DFT results

Cu6NiPt (P4/mmm) / EAM (force field) / VRH shear modulus G: 59.47 GPa / Young's modulus (Voigt–Reuss–Hill average): 157.2 GPa / elastic stiffness constant C11: 189.8 GPa / elastic stiffness constant C12: 128.4 GPa / elastic stiffness constant C13: 125.1 GPa / elastic stiffness constant C33: 187.8 GPa
InNi2Mg (P63/mmc) / SevenNet-0 (machine-learned potential) / VRH shear modulus G: 34.37 GPa / Young's modulus (Voigt–Reuss–Hill average): 92.70 GPa / elastic stiffness constant C11: 144.2 GPa / elastic stiffness constant C12: 80.41 GPa / elastic stiffness constant C13: 71.56 GPa / elastic stiffness constant C33: 187.0 GPa
Ga2In2As3Sb (Cmm2) / PET-OMat-S (machine-learned potential) / VRH shear modulus G: 27.42 GPa / Young's modulus (Voigt–Reuss–Hill average): 69.32 GPa / maximum zone-centre vibrational frequency of the computational cell: 219.2 cm-1 / VRH Poisson's ratio: 0.264 / empirically estimated Vickers hardness: 4.140 GPa / speed of sound (longitudinal, polycrystalline): 4.034 km/s
ZrSnICl5 (P1) / r2SCAN / VRH shear modulus G: 4.89 GPa / Young's modulus (Voigt–Reuss–Hill average): 12.83 GPa / alloy formation enthalpy from the R-3 parent compounds SnZrCl6 and SnZrI6: 1.190 meV per atom / VRH Poisson's ratio: 0.310 / speed of sound (longitudinal, polycrystalline): 2.292 km/s / polycrystalline shear wave velocity: 1.202 km/s
Al3Ga3Te2SeS3 (P31m) / MACE-MPA-0+D3(BJ) (machine-learned potential) / VRH shear modulus G: 11.39 GPa / Young's modulus (Voigt–Reuss–Hill average): 28.63 GPa / maximum zone-centre vibrational frequency of the computational cell: 383.8 cm-1 / alloy formation enthalpy from the P3m1 parent compounds GaAlTeS and GaAlSeS: 0.659 meV per atom / VRH Poisson's ratio: 0.257
Cu4LaCa (Imm2) / PET-OMat-S (machine-learned potential) / VRH shear modulus G: 19.89 GPa / Young's modulus (Voigt–Reuss–Hill average): 53.56 GPa / VRH Poisson's ratio: 0.346 / speed of sound (longitudinal, polycrystalline): 3.700 km/s / polycrystalline shear wave velocity: 1.793 km/s / elastic Debye temperature θ_D: 223.4 K
WVN (P31m) / MACE-MPA-0 (machine-learned potential) / VRH shear modulus G: 59.78 GPa / Young's modulus (Voigt–Reuss–Hill average): 165.1 GPa / elastic stiffness constant C11: 320.2 GPa / elastic stiffness constant C12: 197.5 GPa / elastic stiffness constant C13: 186.6 GPa / elastic stiffness constant C33: 300.7 GPa
Ru4WTa (Cmmm) / PET-OMat-S (machine-learned potential) / VRH shear modulus G: 63.44 GPa / Young's modulus (Voigt–Reuss–Hill average): 174.5 GPa / VRH Poisson's ratio: 0.375 / speed of sound (longitudinal, polycrystalline): 4.795 km/s / polycrystalline shear wave velocity: 2.142 km/s / elastic Debye temperature θ_D: 289.2 K
Al4AsP3 (Pmm2) / PBEsol / VRH shear modulus G: 44.17 GPa / Young's modulus (Voigt–Reuss–Hill average): 112.6 GPa / VRH Poisson's ratio: 0.274 / empirically estimated Vickers hardness: 6.669 GPa / speed of sound (longitudinal, polycrystalline): 7.222 km/s
In5AsSb4 (I-4) / SevenNet-0 (machine-learned potential) / VRH shear modulus G: 12.62 GPa / Young's modulus (Voigt–Reuss–Hill average): 34.10 GPa / elastic stiffness constant C11: 52.96 GPa / elastic stiffness constant C12: 29.57 GPa / elastic stiffness constant C13: 31.50 GPa / elastic stiffness constant C33: 51.63 GPa
HfMoV4 (F-43m) / PET-OMat-S (machine-learned potential) / VRH shear modulus G: 35.62 GPa / Young's modulus (Voigt–Reuss–Hill average): 99.57 GPa / elastic stiffness constant C11: 209.1 GPa / elastic stiffness constant C12: 139.0 GPa / elastic stiffness constant C44: 35.98 GPa / VRH Poisson's ratio: 0.398
AlTaZrC (P63mc) / PET-MAD-S 1.6 (machine-learned potential) / VRH shear modulus G: 103.9 GPa / Young's modulus (Voigt–Reuss–Hill average): 248.2 GPa / elastic stiffness constant C11: 261.1 GPa / elastic stiffness constant C12: 52.47 GPa / elastic stiffness constant C13: 89.65 GPa / elastic stiffness constant C33: 232.3 GPa
TlRbCs2F4 (P2/m) / PET-MAD-S 1.6+D3(BJ) (machine-learned potential) / VRH shear modulus G: 12.22 GPa / Young's modulus (Voigt–Reuss–Hill average): 32.30 GPa / VRH Poisson's ratio: 0.322 / speed of sound (longitudinal, polycrystalline): 2.919 km/s / polycrystalline shear wave velocity: 1.496 km/s / elastic Debye temperature θ_D: 172.9 K
Au2RhLu (P4/mmm) / PET-OMat-S (machine-learned potential) / VRH shear modulus G: 52.33 GPa / Young's modulus (Voigt–Reuss–Hill average): 139.3 GPa / elastic stiffness constant C11: 194.7 GPa / elastic stiffness constant C12: 97.18 GPa / elastic stiffness constant C13: 114.1 GPa / elastic stiffness constant C33: 200.7 GPa
Pd5Pt (Cmmm) / SevenNet-0 (machine-learned potential) / VRH shear modulus G: 46.31 GPa / Young's modulus (Voigt–Reuss–Hill average): 127.3 GPa / VRH Poisson's ratio: 0.374 / speed of sound (longitudinal, polycrystalline): 4.208 km/s / polycrystalline shear wave velocity: 1.887 km/s / elastic Debye temperature θ_D: 254.3 K
NiPSe (Pmn21) / MACE-MPA-0 (machine-learned potential) / VRH shear modulus G: 55.13 GPa / Young's modulus (Voigt–Reuss–Hill average): 140.7 GPa / VRH Poisson's ratio: 0.276 / speed of sound (longitudinal, polycrystalline): 5.505 km/s / polycrystalline shear wave velocity: 3.061 km/s / elastic Debye temperature θ_D: 403.9 K
ZnBa2O2Br2 (C2/m) / PBEsol / VRH shear modulus G: 17.81 GPa / Young's modulus (Voigt–Reuss–Hill average): 46.27 GPa / maximum zone-centre vibrational frequency of the computational cell: 681.5 cm-1 / VRH Poisson's ratio: 0.299 / speed of sound (longitudinal, polycrystalline): 3.443 km/s / polycrystalline shear wave velocity: 1.843 km/s
Y2B3C (Imm2) / MACE-MPA-0 (machine-learned potential) / VRH shear modulus G: 134.4 GPa / Young's modulus (Voigt–Reuss–Hill average): 321.9 GPa / maximum zone-centre vibrational frequency of the computational cell: 681.6 cm-1 / VRH Poisson's ratio: 0.198 / speed of sound (longitudinal, polycrystalline): 8.060 km/s / polycrystalline shear wave velocity: 4.947 km/s
InGaAl3Sb5 (R3m) / PET-MAD-S 1.6 (machine-learned potential) / VRH shear modulus G: 25.08 GPa / Young's modulus (Voigt–Reuss–Hill average): 64.14 GPa / elastic stiffness constant C11: 86.35 GPa / elastic stiffness constant C12: 31.33 GPa / elastic stiffness constant C13: 26.11 GPa / elastic stiffness constant C33: 94.89 GPa
Al3InN3P (Pm) / PBEsol / VRH shear modulus G: 68.73 GPa / Young's modulus (Voigt–Reuss–Hill average): 177.4 GPa / VRH Poisson's ratio: 0.291 / empirically estimated Vickers hardness: 10.38 GPa / speed of sound (longitudinal, polycrystalline): 7.566 km/s / polycrystalline shear wave velocity: 4.109 km/s
BaCaAu2AsP (C2/m) / PET-OMAD-S (machine-learned potential) / VRH shear modulus G: 36.97 GPa / Young's modulus (Voigt–Reuss–Hill average): 93.45 GPa / maximum zone-centre vibrational frequency of the computational cell: 277.8 cm-1 / alloy formation enthalpy from the P-3m1 parent compounds BaCaAu2As2 and BaCaAu2P2: 0.769 meV per atom / VRH Poisson's ratio: 0.264 / speed of sound (longitudinal, polycrystalline): 3.782 km/s
Co3Fe2Ge (P-3m1) / MACE-MPA-0 (machine-learned potential) / VRH shear modulus G: 93.52 GPa / Young's modulus (Voigt–Reuss–Hill average): 244.2 GPa / elastic stiffness constant C11: 380.2 GPa / elastic stiffness constant C12: 153.2 GPa / elastic stiffness constant C13: 111.1 GPa / elastic stiffness constant C33: 378.5 GPa
Nb2AsP (Pmc21) / PBEsol / VRH shear modulus G: 90.37 GPa / Young's modulus (Voigt–Reuss–Hill average): 228.2 GPa / VRH Poisson's ratio: 0.263 / speed of sound (longitudinal, polycrystalline): 6.216 km/s / polycrystalline shear wave velocity: 3.526 km/s / elastic Debye temperature θ_D: 457.0 K
zinc-blende MgSe (F-43m), at 1.5 GPa / PET-OMAD-S (machine-learned potential) / VRH shear modulus G: 10.96 GPa / Young's modulus (Voigt–Reuss–Hill average): 30.77 GPa / elastic stiffness constant C11: 61.03 GPa / elastic stiffness constant C12: 49.59 GPa / elastic stiffness constant C44: 16.90 GPa / VRH Poisson's ratio: 0.404
ZnHgS2 (Pmn21) / Stillinger-Weber (force field) / VRH shear modulus G: 22.98 GPa / Young's modulus (Voigt–Reuss–Hill average): 62.49 GPa / VRH Poisson's ratio: 0.359 / speed of sound (longitudinal, polycrystalline): 4.131 km/s / polycrystalline shear wave velocity: 1.935 km/s / elastic Debye temperature θ_D: 230.3 K
rock-salt silver monobromide (Fm-3m) / PET-OMAD-S (machine-learned potential) / VRH shear modulus G: 9.37 GPa / Young's modulus (Voigt–Reuss–Hill average): 26.48 GPa / elastic stiffness constant C11: 74.31 GPa / elastic stiffness constant C12: 38.92 GPa / elastic stiffness constant C44: 5.94 GPa / VRH Poisson's ratio: 0.413 [lab value: shear modulus 8.8 GPa, Young's modulus 25.3 GPa, C11 56.3 GPa (cubic, single crystal, 298 K), C12 33 GPa (rock-salt, single crystal, 300 K), C44 7.28 GPa (rock salt, single crystal), Poisson's ratio 0.401 (isotropic-solid value)]
BeBaPH (P3m1) / PBEsol / VRH shear modulus G: 47.94 GPa / Young's modulus (Voigt–Reuss–Hill average): 115.1 GPa / elastic stiffness constant C11: 132.2 GPa / elastic stiffness constant C12: 25.66 GPa / elastic stiffness constant C13: 37.51 GPa
MgCdSeTe (R3m) / PET-OMAD-S (machine-learned potential) / VRH shear modulus G: 12.39 GPa / Young's modulus (Voigt–Reuss–Hill average): 33.76 GPa / elastic stiffness constant C11: 62.73 GPa / elastic stiffness constant C12: 34.05 GPa / elastic stiffness constant C13: 28.15 GPa / elastic stiffness constant C33: 62.86 GPa
GaZnPdRu (F-43m) / MACE-MPA-0 (machine-learned potential) / VRH shear modulus G: 65.88 GPa / Young's modulus (Voigt–Reuss–Hill average): 174.4 GPa / elastic stiffness constant C11: 225.8 GPa / elastic stiffness constant C12: 134.1 GPa / elastic stiffness constant C44: 83.99 GPa / VRH Poisson's ratio: 0.324
LaFBrI (R3m) / SevenNet-l3i5+D3(BJ) (machine-learned potential) / VRH shear modulus G: 10.27 GPa / Young's modulus (Voigt–Reuss–Hill average): 26.90 GPa / elastic stiffness constant C11: 75.08 GPa / elastic stiffness constant C12: 33.13 GPa / elastic stiffness constant C13: 5.96 GPa / elastic stiffness constant C33: 22.05 GPa
BiMgSe2Br (C2/m) / PBEsol / VRH shear modulus G: 20.55 GPa / Young's modulus (Voigt–Reuss–Hill average): 51.59 GPa / VRH Poisson's ratio: 0.255 / speed of sound (longitudinal, polycrystalline): 3.211 km/s / polycrystalline shear wave velocity: 1.841 km/s
Nb6Ti2Zr (Fmmm) / PET-OMat-S (machine-learned potential) / VRH shear modulus G: 12.23 GPa / Young's modulus (Voigt–Reuss–Hill average): 35.54 GPa / maximum zone-centre vibrational frequency of the computational cell: 195.3 cm-1 / alloy formation enthalpy from the I4/mmm parent compounds TiNb2 and ZrNb2: 9.754 meV per atom / VRH Poisson's ratio: 0.453 / speed of sound (longitudinal, polycrystalline): 4.378 km/s